DFT results

Crystal & Space group & Case & Method & Remark & Highest phonon wavenumber at q = 0 (without LO–TO splitting) [cm-1] \\
\hline
MgGa2GeO6 & R3 & on the lattice of MgGa2SnO6 & r2SCAN & without LO-TO splitting & 632 \\
Ca-Au-Cu compound Ca$_{4}$AuCu & I422 & under biaxial strain of +2% in the (001) plane, other dimensions fixed & r2SCAN & without LO-TO splitting & 184 \\